{"compound": "amorphous SiO2 film surface with an areal OH density of 4.1/nm²", "system": "WF6 adsorbed on a full inhibitor layer of (dimethylamino)trimethylsilane (bound by SiMe3(NMe2) + H* → SiC3H9* + C2H7N; 2.8 per nm²), less one molecule per cell,, 1.45 nm² supercell, gas pressure 10 Pa", "method": "transition-state theory on r2SCAN+rVV10", "remark": "not checked against measurements; one patch of a glass that a learned potential made; the slab has a lower form; with estimated vibrations", "log10 of the equilibrium fractional coverage by the intact molecule at 400 °C, ignoring reactions": -9.5}
{"compound": "bare (0001) face of ruthenium", "system": "HfI4 adsorbed on a full inhibitor layer of bis(dimethylamino)dimethylsilane (bound by SiMe2(NMe2)2 → SiC6H17N2* + ½ H2; 1.9 per nm²), 1.57 nm² supercell, gas pressure 10 Pa", "method": "transition-state theory on rev-vdW-DF2//r2SCAN+rVV10", "remark": "not checked against measurements; it binds more strongly between the inhibitors; with estimated vibrations", "log10 of the equilibrium fractional coverage by the intact molecule at 250 °C, ignoring reactions": -10.7}
{"compound": "amorphous Si3N4 with surface densities of 4.3 NH2 and 4.3 NH per nm²", "system": "H2 adsorbed on a full inhibitor layer of acetic acid (bound by AcOH + NH2* → C2H3O2* + NH3; 4.3 per nm²), 1.16 nm² supercell, gas pressure 10 Pa", "method": "transition-state theory on ωB97M-V//r2SCAN+rVV10", "remark": "r2SCAN+rVV10 missed its lab check on layers' densities and losses; one patch of a glass that a learned potential made; the slab has a lower form", "log10 of the equilibrium fractional coverage by the intact molecule at 250 °C, ignoring reactions": -7.2}
{"compound": "bare TiN(100)", "system": "butyltrihydroxysilane adsorbed, 1.16 nm² cell, gas at 10 Pa", "method": "transition-state theory on optB88-vdW//r2SCAN+rVV10", "remark": "not checked against measurements", "log10 of the equilibrium fractional coverage by the intact molecule at 250 °C, ignoring reactions": -0.2}
{"compound": "amorphous HfO2 film surface with an areal OH density of 6.7/nm²", "system": "tricarbonyl(trimethylenemethane)ruthenium adsorbed on a full inhibitor layer of aniline (bound by aniline + OH* → C6H6N* + H2O; 4.2 per nm²), 1.19 nm² supercell, gas pressure 10 Pa", "method": "transition-state theory on r2SCAN+rVV10", "remark": "not checked against measurements; one patch of a glass that a learned potential made; with estimated vibrations", "log10 of the equilibrium fractional coverage by the intact molecule at 250 °C, ignoring reactions": -9.8}
{"compound": "bare (110) face of tungsten", "system": "tetrakis(dimethylamido)hafnium adsorbed on a full inhibitor layer of methanethiol (bound by MeSH → CH3S* + ½ H2; 8.1 per nm²), less one molecule per cell,, 1.48 nm² supercell, gas pressure 10 Pa", "method": "transition-state theory on rev-vdW-DF2//r2SCAN+rVV10", "remark": "not checked against measurements; the reference layer relaxed to a lower form; with estimated vibrations", "log10 of the equilibrium fractional coverage by the intact molecule at 250 °C, ignoring reactions": -9.7}
{"compound": "bare Mo(110)", "system": "MoCl5 adsorbed on a full inhibitor layer of HCOOH (bound by HCOOH → CHO2* + ½ H2; 7.2 per nm²), 1.54 nm² cell, gas at 10 Pa", "method": "transition-state theory on rev-vdW-DF2//r2SCAN+rVV10", "remark": "not checked against measurements; each molecule is taken to wait as the bound ion; the adsorbed precursor is ionized, so this holds only at about one per cell; with estimated vibrations", "log10 of the equilibrium fractional coverage by the intact molecule at 400 °C, ignoring reactions": -3.4}